Computed values

According to rev-vdW-DF2, the reaction Al(CH3O)I* → Al(CH3O)* + I* on Al-terminated D023-ZrAl3(110) has a d(Al–I) at the transition state for the bond being cleaved of 3.48 Å, a modulus of the imaginary harmonic frequency of the transition structure on a rigid slab of 44 cm-1, a total net Bader charge of the adsorbed species in the TS geometry of -1.17 e and a zero-point energy correction to the forward activation energy of -0.02 eV.
At the rev-vdW-DF2 level, the reaction Al(CH3CH(CH2)CH3)I* → Al(CH3CH(CH2)CH3)* + I* on Al/Cu-terminated θ-CuAl2(101) shows a d(Al–I) at the transition state for the bond being cleaved of 3.24 Å, a modulus of the imaginary harmonic frequency of the transition structure on a rigid slab of 33 cm-1, a total net Bader charge of the adsorbed species in the TS geometry of 0.06 e and a zero-point energy correction to the forward activation energy of 0.00 eV.